Formula, Symmetry, System, Functional, Result
CsRbSnF4, Pnma, -, r2SCAN+rVV10, total magnetic moment per atom 0.0 μB/atom
Li3Pd2Ag, P-3m1, -, r2SCAN meta-GGA, volume per atom 15 Å^3/atom
monoclinic Zr5Ba5Ge2S19, "P21, no. 4", -, r2SCAN+rVV10, wavenumber of the lowest optical phonon at the Γ point 30 cm⁻¹; highest zone-centre vibrational frequency including the LO shift 450 cm⁻¹; mean polar phonon frequency 88 cm⁻¹
tetragonal AlBe2Re3, "P4/mmm, no. 123", -, r2SCAN meta-GGA, volume per atom 12 Å^3/atom
Na2AuPb, F-43m, -, r2SCAN meta-GGA, volume per atom 23 Å^3/atom
Cs2BiH, Pnma, -, r2SCAN meta-GGA, calculated Kane parameter Ep for the transition across the lowest direct bandgap 0.00 eV; calculated optical absorption edge minus bandgap 0.27 eV
tetragonal Mg2ScLiSi2, "P-4m2, no. 115", -, "r2SCAN, of the electrons alone, at long wavelengths", n_max − n_min 0.064; index of refraction 3.610
tetragonal ZrAg2Cs2Te4, "P42/mcm, no. 132", temperature: 300, "Boltzmann equation in PET-MAD, on a structure that the potential relaxed and DFT didn't", "relative coherence contribution to the lattice thermal conductivity at room temperature (BTE, machine-learned potential) 11 %; relative contribution of four-phonon processes to the scattering of heat-carrying modes at room temperature, from the Boltzmann transport equation with a machine-learned potential 20 %; Λ at κ_cum/κL = 0.5 (MLP-based phonon BTE, 300 K) 15.7 nm"